DFT results

compound	symmetry	system	functional	result
orthorhombic ScHf4Ti	Amm2, No. 38	-1.2% biaxial strain parallel to (100)	TM	mean atomic volume 20.9 Å3/atom
K2CdGeS4	I-4	-	SevenNet-0+D3(BJ) (machine-learned potential)	lowest ω_opt(Γ) (< 0 if imaginary) 52.68 cm⁻¹